DFT results

clean Ru(0001) compared with amorphous SiO2 with an OH density of 4.1 nm⁻², initial uptake of tricarbonyl(trimethylenemethane)ruthenium after the inhibitor acetylacetone (enol) (100 Pa; a full layer wherever it stays), under 10 Pa of precursor by transition-state theory on rev-vdW-DF2//r2SCAN+rVV10 (no better than guessing on published processes) (remark: this method missed its lab check on sticking probabilities; first steps on ideal surfaces, not a film's selectivity; one patch of a glass that a learned potential made; the limits are for a further step that takes 1 s or no time; the reference surface relaxed to a lower form; the slab has a lower form; this approach missed its lab check on selectivity; uptake on Ru(0001) is rough) -> lower limit of log10 of the uptake rate on Ru(0001) over that on SiO2 (250 °C) -2.3, lower limit of log10 of the uptake rate on Ru(0001) over that on SiO2 (350 °C) -1.8, upper limit of log10 of the uptake rate on Ru(0001) over that on SiO2 (250 °C) 0.1, upper limit of log10 of the uptake rate on Ru(0001) over that on SiO2 (350 °C) 2.3
dissociation step *Al(CH2CHCH2)(C2H5) → *Al(CH2CHCH2) + *C2H5 on the (110) facet of CoAl terminated by both Al and Co by RPBE//rev-vdW-DF2 (remark: this method puts whole depositions too far uphill) -> reaction energy (each species adsorbed separately) 0.51 eV
the gas-phase reaction CH2CHOH → C2H2 + H2O by RPBE//PBE0-D3(BJ) (remark: the same calculation in ωB97M-V missed its lab check on main-group barriers) -> activation enthalpy at 298 K (one step) 310.4 kJ/mol
a-InGaZnO4 obtained at a quenching rate of 3 K ps⁻¹, O atom (bonded to 1 In and 2 Zn; 3.78 Å from the defect) at an O vacancy holding one H (charge -1; as H on metal; the missing O was bonded to 1 In and 2 Ga; nearest metals Ga at 1.6 Å, In at 1.6 Å, Ga at 2.2 Å, In at 3.1 Å and Ga at 3.6 Å) by LAK on r2SCAN geometries (remark: such values missed their lab check; a learned potential made the glass; metals trap two of the electrons, and in HSE06 such forms are almost never as stable as charge +1) -> quadrupole coupling C_Q of ¹⁷O 1.70 MHz